Simulation summary

## CO-precovered Ru(0001) (7.9 CO per nm²) with adsorbed RuF5, surface cell area 1.02 nm²
rev-vdW-DF2 results
remark: this method missed its lab check on clean surfaces
E_ads (negative if bound): -3.58 eV
change in adsorbate binding energy from the clean surface (positive = weakened, negative = strengthened): 0.85 eV